{"compound": "Ge2Bi2Te5", "space_group": "R3m", "system": "-0.5% biaxial strain in the (0001) plane", "method": "rev-vdW-DF2", "a-axis length [Å]": 4.266, "lattice parameter c [Å]": 54.16, "density ρ [g/cm³]": 7.010, "⟨dNN⟩ [Å]": 2.983, "shortest Te–neighbor distance in the first coordination shell [Å]": 2.840, "maximum distance from Te to its first-shell neighbors [Å]": 3.287, "measured": "unstrained Ge2Bi2Te5 (trigonal, P-3m1): density = 7.244 g/cm³ (calculated from lattice parameters)"}